Computed values

r2SCAN run on CaRuB(100) surface in P4/nmm, 9.9 Å slab finished: surface formation energy = 1.39 J/m^2
HSE06 run on Pd6ZnIn5 in C2/m, (010) surface, 6.8 Å film (remark: doubtful: it includes the strain energy of another functional's geometry) finished: surface formation energy = 0.87 J/m^2